Simulation summary

1. ZnEt2 adsorbed on bare α-Al2O3(0001), coverage 0.73 per nm², intact: RPA+rSE@PBEsol//r2SCAN+rVV10 (remark: not checked against measurements; at best metastable, as a reacted form is lower in r2SCAN+rVV10) electronic adsorption energy ΔE_ads, exothermic negative -2.09 eV
2. amorphous Ga-Zn-O with Ga:Zn = 1:5, O atom (bonded to 4 Zn; 3.89 Å from the defect) at interstitial H (charge -1; as H on metal; nearest metals Ga at 1.6 Å, Zn at 2.0 Å, Zn at 2.8 Å, Zn at 2.9 Å and Zn at 3.1 Å): r2SCAN (remark: not checked against measurements; a learned potential made the glass; usually not the lowest form at this charge; includes a lasting rearrangement of the glass; without the cell's charged background, about 0.2 eV higher per unit of positive charge; with the core hole its sign may differ) initial-state O 1s binding energy relative to the average for oxygen in the defect-free film -0.56 eV, initial-state O 1s core-level binding energy shift relative to the same atom in the defect-free structure -0.26 eV
3. amorphous form of In₂O₃, O atom (neighbours In at 2.04 Å (which has 5 O), In at 2.06 Å (6 O), In at 2.06 Å (5 O)), defect-free, quenched sample 2, 1 eV broadening, energy scale calibrated to ZnO's measured peak: r2SCAN with half a core hole (remark: such values missed their lab check; a learned potential made the glass) O K-edge absorption threshold (taken at a cross-section of 0.25 Mb) 531.32 eV, E_centroid (O K-edge XAS, 528–548 eV) 538.40 eV, 1st peak energy in O K-XANES (of 2 peaks) 533.0 eV, energy position of oxygen K-edge XANES peak 2 of 2 538.3 eV
4. amorphous InGaZnO4 of low density (4.75 g/cm³), O atom (bonded to 2 In and 1 Zn; 3.08 Å from the defect) at an O vacancy holding one H (charge +1; as H on metal; the missing O was bonded to 2 In and 1 Ga; nearest metals Ga at 1.7 Å, In at 2.0 Å, In at 2.4 Å, Ga at 3.3 Å and Zn at 3.8 Å): LAK on r2SCAN geometries (remark: such values missed their lab check; a learned potential made the glass) ¹⁷O QCC (C_Q) 5.01 MHz
5. dissociative electron attachment to gas-phase TiCl₃(NC₄H₈) yielding Cl⁻ and TiCl₂(NC₄H₈), ligand: pyrrolidino: ωB97M-V//ωB97X-D3(BJ) (remark: not checked against measurements) thermodynamic threshold (T = 0 K) 0.40 eV
6. bare (111)-oriented copper surface, ordered monolayer of the carboxylic acid C13H23F3O2 (R-COOH → RCOO* + ½ H2, R = 12,12,12-trifluorododecyl), 3.04 molecules per nm², 1 per cell: rev-vdW-DF2 (remark: this kind of calculation missed its lab check; such changes were mostly too negative) coating-induced work function change -0.24 eV
7. scission of surface-bound CCHCHC(C)C into surface-bound CCHCHCC and a carbon adatom on Ru(0001): harmonic transition-state theory on RPBE//rev-vdW-DF2 decadic logarithm of the forward rate coefficient in s⁻¹ at 200 °C 3.5, decadic logarithm of the forward rate coefficient in s⁻¹ at 300 °C 5.3, decadic logarithm of the forward rate coefficient in s⁻¹ at 400 °C 6.5, log10 kb (s⁻¹ per site, unit coverages) at 300 °C 2.4
8. one copper atom incorporated on the silicon sublattice of ScSi at 5.4 Å below the scandium-terminated (010) face, axes c < a < b: rev-vdW-DF2 (remark: run without spin, though it may be magnetic) vertical position of Cu above the clean surface's outermost atoms -5.44 Å, Cu off-centering distance 0.06 Å, Cu–Si NN distance 2.37 Å, Cu–Sc NN distance 2.75 Å, Bader charge on Cu -1.31 e, maximum host-atom displacement 0.04 Å
9. Cl-covered monoclinic HfO₂(1̄11), 9.2 Cl atoms/nm², reaction Hf* + Cl* + Hacac(g) → Hf(acac)* + HCl(g) at a top Hf atom (originally bonded to 4 O and 3 Cl), 1.31 nm² cell: rev-vdW-DF2//r2SCAN+rVV10 (remark: not checked against measurements; includes the strain of a crowded layer; may include a rearrangement of the surface) ligand-uptake reaction energy -1.37 eV
10. an isolated pair of neutral Al and S atoms, lowest electronic state found, spin-unrestricted: scalar-relativistic Hartree-Fock (remark: unlike r2SCAN's) net number of unpaired spins at a separation of 0.3 Å 3
11. w-aluminium nitride, Ba-on-Al substitution: HSE06 (remark: not checked against measurements) zero-phonon transition energy for electron capture by the q = 0 defect 4.07 eV, Franck–Condon relaxation energy on electron trapping by the 0 charge state 0.83 eV, mean energy of the phonons coupled to electron capture by a center of charge 0 73 meV, lower limit of the Huang-Rhys parameter for electron capture at q = 0 11.3, classical energy barrier to non-radiative electron capture by the defect in charge state 0 3.16 eV, peak emission energy Eem for electron capture at charge 0 (if radiative) 3.24 eV
12. Cl at the asymmetric 52.2° grain boundary (3 -4 0)/(2 -11 10) (Σ75) in fcc Rh, lowest arrangement found, 3.69 solute atoms per nm²: r2SCAN (remark: the solute changed the boundary's structure) min. Cl-Rh interatomic distance, d_min 2.28 Å, average atoms-in-molecules (AIM) charge of the Cl solutes -0.42 e, average volume of the Voronoi polyhedra around the Cl solute atoms 16.8 Å^3
13. surface reaction CCH₂CHC* + O* ⟶ CCHCHC* + OH* on the Ir(111) slab: optB88-vdW//rev-vdW-DF2 (remark: not checked against measurements) ΔE_rxn (species adsorbed separately) 0.17 eV
14. gaseous CH2Cl, name: chloromethyl radical: ωB97X-D3(BJ) net Hirshfeld charge on the C atom -0.10 e, Hirshfeld charge on each H atom 0.06 e, net Hirshfeld charge on the Cl atom -0.02 e, Hirshfeld ρs(C) 0.72, Hirshfeld spin population per H atom 0.04, Hirshfeld ρs(Cl) 0.19
15. 4H-SiC(0001) surface with each topmost Si atom terminated by one H atom, etch step (*C)3SiH + NF2(g) → (*C)3Si• + NHF2(g) (NF2• taking H), 0.98 nm² cell: HSE06-D3(BJ)//r2SCAN+rVV10 (remark: this method missed its lab check on barriers; on the hexagonally stacked one of this polytype's two terraces; semilocal DFT tends to lower or remove radicals' barriers) energy barrier from the adsorbed reactants to the transition state 0.79 eV, transition-state energy relative to the separated reactants 0.69 eV, reverse activation energy relative to the adsorbed products 0.25 eV, overall energy barrier (largest increase from any state to a subsequent one, including desorption) 0.79 eV
16. the gas-phase dissociative electron attachment e⁻ + MgCl(OMe) → Mg(OMe) + Cl⁻: PBE0-D3(BJ)//ωB97X-D3(BJ) (remark: not checked against measurements) thermodynamic threshold (T = 0 K) 1.13 eV
17. reaction SnClBr(g) + e⁻ → SnCl⁺(g) + Br⁻(g) + e⁻: CCSD(T)//ωB97X-D3(BJ) (remark: not checked against measurements) thermodynamic threshold (T = 0 K) 7.23 eV
18. gas-phase dissociation tBu-amd⁺ (rearranged) → CH3CNC(CH3)3⁺ + NtBu, parent molecule: the neutral radical of the N,N'-di-tert-butylacetamidinato ligand: ωB97M-V//ωB97X-D3(BJ) (remark: not checked against measurements) dissociation energy at 0 K 3.27 eV
19. reaction Co(iPr-dad)2(g) + 1/2 Si2H6(g) → CoSi(s) + 2 CH3CH(CH3)NCCHNC(CH3)CH3(g) + 7/2 H2(g), iPr-dad: 1,4-diisopropyl-1,4-diazabutadiene: RPBE//rev-vdW-DF2 (remark: this method missed its lab check, putting depositions too far uphill) ΔE_elec of reaction 1.27 eV, reaction free energy at 200 °C with each gas at 1 bar -2.19 eV, reaction free energy at 300 °C with each gas at 1 bar -2.79 eV, reaction free energy at 400 °C with each gas at 1 bar -3.39 eV
20. CHC(C)NH₂_ads on cobalt (0001): r2SCAN+rVV10//rev-vdW-DF2 (remark: the same calculation in rev-vdW-DF2 missed its lab check) ΔE_form with CH₄, NH₃ and H₂ gases as the energy reference 4.46 eV
21. amorphous In-Zn-O with In:Zn = 1:5, O atom (neighbours Zn at 1.92 Å (which has 4 O), Zn at 1.98 Å (4 O), In at 2.06 Å (5 O); 2.48 Å from the defect) at interstitial H (charge 0; as H on metal; nearest metals Zn at 1.7 Å, Zn at 1.7 Å, Zn at 2.4 Å, Zn at 2.5 Å and Zn at 2.9 Å): HSE06 on r2SCAN geometries (remark: a learned potential made the glass; the structure isn't a minimum in HSE06; this form is never the stable one in HSE06) s-orbital spin population in the atom's PAW sphere 0.004 electrons, spin-up minus spin-down p occupancy of the atom's PAW sphere 0.110 electrons
22. N occupying the oxygen site in amorphous 1:1:4 In-Ga-Zn oxide, at an O site originally bonded to Zn at 1.87 Å, Zn at 1.92 Å, Zn at 1.93 Å, In at 2.24 Å: HSE06 (relaxed in HSE06) (remark: a learned potential made the glass; not checked against measurements, and a related check on crystals missed; one site in one model) energy of reaction of ½N₂ with the oxygen vacancy of charge 0 to give a filled site of charge -1 (Fermi level at the bottom of the conduction band, negative if energetically favourable) 1.11 eV, energy of reaction of ½N₂ with the oxygen vacancy of charge +2 to give a filled site of charge -1 (Fermi level at the bottom of the conduction band, negative if energetically favourable) 0.06 eV
23. amorphous Si₄₂C₁₀O₆₄ cell representing H-free SiOC with 9 at.% C, one HF molecule, at one cell's bottleneck, in a ring of 7 Si and 7 O atoms, centred 2.3 Å from the nearest atom of the undisturbed glass, closest contact H to O 1.57 Å, at the transition state: r2SCAN+rVV10 (remark: the glass is a bond-switching model; for the intact gas, which may also react with the glass) highest harmonic frequency of the guest (host atoms fixed) 3460 1/cm, ω_harm of the guest (2nd highest mode, fixed host) 840 1/cm, 3rd highest harmonic vibrational wavenumber of the guest in the rigid glass 680 1/cm, harmonic vibrational frequency of the guest's 4th highest mode with the glass atoms frozen 290 1/cm, harmonic vibrational frequency of the guest's 5th highest mode with the glass atoms frozen 170 1/cm
24. the reaction Al(CH3)F2* → Al(CH3)F* + F* on Al/Co-terminated CoAl(110): optB88-vdW//rev-vdW-DF2 (remark: this method puts whole depositions too far uphill) ΔE_rxn (species adsorbed separately) 0.59 eV
25. Si vacancy near the interface of SiO2 on 4H-SiC(11-20), 5.3 Å into the 4H-SiC from interface 2, at a site bonded to 4 C: HSE06 (remark: one site in one model; the defect moves or rebonds away from this site; this method missed its lab check) U_eff = E(q+1) + E(q−1) − 2E(q) at q = +1 0.66 eV, U_eff = E(q+1) + E(q−1) − 2E(q) at q = 0 0.11 eV, U_eff = E(q+1) + E(q−1) − 2E(q) at q = -1 0.35 eV
26. cyclo[CCHCHCHCHCH]/C54-TiSi₂(111), Si-terminated: rev-vdW-DF2 net charge of the adsorbed species by Bader analysis -0.73 e, adsorption-induced work function change at a coverage of one adsorbate per 1.36 nm² -0.43 eV, top harmonic vibrational frequency of the adsorbed species 3099 1/cm
27. isolated neutral Pd–Hg diatomic system, lowest electronic state found, spin-unrestricted: scalar-relativistic Hartree-Fock (remark: unlike r2SCAN's) net number of unpaired spins at a separation of 0.5 Å 2, net number of unpaired spins at a separation of 1.2 Å 4, net number of unpaired spins at a separation of 1.3 Å 2, net number of unpaired spins at a separation of 1.4 Å 2
28. gas-phase reaction GeMe3(SiH3) → GeMe2(SiH3) + Me: PBE0-D3(BJ) Ge-C bond length to the leaving ligand in the reactant 1.956 Å, total Wiberg-Mayer bond order to the dissociating ligand 0.93, inverse compliance constant of the breaking bond 251 N/m, total Bader charge of the departing ligand in the reactant complex -0.38 e, vertical electronic dissociation energy (unrelaxed fragments) 363 kJ mol⁻¹
29. elemental silicon-I, N on a lattice site, in its lowest form at each charge: r2SCAN relaxation volume at charge -1, Fermi level at the top of the valence band -21.3 Å^3, relaxation volume at charge -1, Fermi level at the bottom of the conduction band -18.5 Å^3, sensitivity of the defect formation energy to biaxial tensile strain in the (001) plane, charge state -1, electron chemical potential at the VBM 163 meV/%, strain derivative of the defect formation energy for uniaxial stress along [110] (tensile strain positive), charge state -1, EF at the VBM, minimum over defect orientations 3 meV/%, max. dE_f/dε over orientations (uniaxial stress ∥ [110], tensile ε > 0, q = -1, EF = E_VBM) 150 meV/%
30. atomic oxygen adsorbate on unpassivated In₀.₅Ga₀.₅As(110), coverage 0.69 per nm²: r2SCAN+rVV10 (remark: this method missed its lab check; the alloy is an ordered stand-in; a bond of the surface opens) electronic adsorption energy ΔE_ads, exothermic negative -4.53 eV, adsorption energy with respect to 1/2 O₂(g) -1.70 eV
31. OH on Se's site in free-standing monolayer 1T-SnSe2: rev-vdW-DF2 (remark: depends on the cell's size; a lower bound, as the guest's own compounds aren't counted; not checked against measurements) E_f(q=0) under Sn-rich conditions with O and H from O₂ and H₂ gas, respectively -2.59 eV, E_f(q=0) under Se-rich conditions with O and H from O₂ and H₂ gas, respectively -2.18 eV
32. gas-phase silylation Ni(tmeda)Cl2 + Si2H6 → Ni(tmeda)(SiH3)Cl + SiH3Cl, tmeda: tetramethylethylenediamine: r2SCAN-D4//ωB97X-D3(BJ) (remark: not checked against measurements) enthalpy barrier at 298 K with respect to the free reactants on the triplet potential energy surface 91.3 kJ mol⁻¹